Computed values

r2SCAN+rVV10 gives Fe on W's site beside a vacancy of Se in free-standing monolayer 2H-WSe2 (remark: a lower bound, as the guest's own compounds aren't counted; not checked against measurements) a formation energy of the neutral defect, W-rich, relative to body-centred cubic Fe of 3.71 eV and a formation energy of the neutral defect, Se-rich, relative to body-centred cubic Fe of 2.90 eV.